Computed values

Co on free-standing pristine 1L h-BN under +2% biaxial strain (tensile), as adsorbed, periodic sheet model with 72 atoms | HSE06+rVV10 on r2SCAN+rVV10 geometries | HOMO energy relative to the vacuum level on the atom's side -3.93 eV | lowest unoccupied molecular orbital (LUMO) energy with respect to the vacuum on the atom's side of the sheet -1.97 eV
one bismuth atom on an unsupported, defect-free monolayer of 1H-MoS2, as adsorbed, periodic sheet model with 81 atoms | HSE06+rVV10 on r2SCAN+rVV10 geometries | HOMO energy relative to the vacuum level on the atom's side -5.48 eV | lowest unoccupied molecular orbital (LUMO) energy with respect to the vacuum on the atom's side of the sheet -4.18 eV
lone ruthenium adatom on suspended monolayer 1H-WSe2 with a tungsten monovacancy, binding site reached from above, in-plane periodic sheet, 80 atoms per cell excluding the adatom | r2SCAN+rVV10 | HOMO energy relative to the vacuum level on the atom's side -4.86 eV | lowest unoccupied molecular orbital (LUMO) energy with respect to the vacuum on the atom's side of the sheet -4.52 eV
lone bismuth atom on a free-standing one-layer 1T-ZrS2 membrane with two S vacancies, one in each face and as near each other as possible, as adsorbed, periodic sheet model with 46 atoms | HSE06+rVV10 on r2SCAN+rVV10 geometries (remark: the spin state depends on the k-mesh) | HOMO energy relative to the vacuum level on the atom's side -5.36 eV | lowest unoccupied molecular orbital (LUMO) energy with respect to the vacuum on the atom's side of the sheet -5.01 eV
free-standing pristine monolayer 1H-MoS2, at 6% biaxial tension | r2SCAN+rVV10 | HOMO level (vacuum level = 0) -5.82 eV | lowest unoccupied eigenvalue aligned to the vacuum level -5.29 eV
one Na atom on a free-standing trigonal-prismatic (1H) WSe2 monolayer missing one Se atom from its upper face, binding site reached from above, in-plane periodic sheet, 80 atoms per cell excluding the adatom | r2SCAN+rVV10 | HOMO energy relative to the vacuum level on the atom's side -4.25 eV | lowest unoccupied molecular orbital (LUMO) energy with respect to the vacuum on the atom's side of the sheet -3.61 eV
one Ta atom on free-standing pristine monolayer 1H-MoTe2, where it lands, in a periodic sheet of 63 atoms | HSE06+rVV10 on r2SCAN+rVV10 geometries | HOMO energy relative to the vacuum level on the atom's side -4.49 eV | lowest unoccupied molecular orbital (LUMO) energy with respect to the vacuum on the atom's side of the sheet -3.65 eV
one Na atom on free-standing monolayer h-BN with a 21.8° tilt boundary of pentagons and heptagons, with N-N bonds, where it lands from above, in a periodic sheet of 96 atoms | HSE06+rVV10 on r2SCAN+rVV10 geometries (remark: the cell has a second, opposite boundary) | HOMO energy relative to the vacuum level on the atom's side -3.24 eV | lowest unoccupied molecular orbital (LUMO) energy with respect to the vacuum on the atom's side of the sheet -1.95 eV